DFT results

[r2SCAN] 4H-SiC (P63mc), Mg on Si's site next to interstitial C, 4H polytype, charge +1, Cs symmetry, local vibrational mode: the 7th highest of 8, mostly of atoms other than the defect's C and Mg, in a phonon gap (remark: its lab check passed, but had no case like this): ¹²C→¹³C isotope shift of the harmonic frequency for the defect's C atom = -0.6 cm^-1, isotopic shift Δω in the harmonic approximation (¹³C relative to ¹²C at a site 2.11 Å from the Mg of the defect) = -1.1 cm^-1
[r2SCAN] substitutional phosphorus on an titanium site in a-Ti38B25N37, mean over sites (remark: not checked against measurements; a learned potential made the glass): energy of substitution with P and Ti chemical potentials taken from the bulk elements = 3.68 eV